DFT results

Calculations on Ge diffusion via vacancies in hexagonal Ti2AlC (titanium aluminum carbide) [P63/mmc, no. 194] (Al-site substitutional–vacancy pair, vacancy also on the Al site) with PBEsol on r2SCAN geometries (remark: not checked against measurements; activation energies built on it missed their lab check) yield an in-plane migration barrier, (001) plane of 0.91 eV and a highest transition-state energy among the impurity hops, referenced to the ground-state impurity–vacancy complex of 0.72 eV.

Calculations on an H atom (of a hydroxyl; nearest O at 1.019 and 1.57 Å; its O has Ga at 1.96 Å (which has 5 O), Ga at 1.98 Å (3 O), In at 2.42 Å (5 O)) at interstitial H (charge -1; as a hydroxyl; nearest metals Ga at 2.3 Å, In at 2.5 Å, Ga at 2.5 Å, In at 2.6 Å and In at 2.9 Å) in amorphous 3:2:1 indium-gallium-zinc oxide with HSE06 on r2SCAN geometries (remark: such values missed their lab check, which had only other elements; a learned potential made the glass; metals trap two of the electrons, and in HSE06 such forms are almost never as stable as charge +1; includes a lasting rearrangement of the glass) yield an electric quadrupole coupling constant C_Q of the ²H nucleus of 0.148 MHz and an electric field gradient asymmetry parameter of 0.10.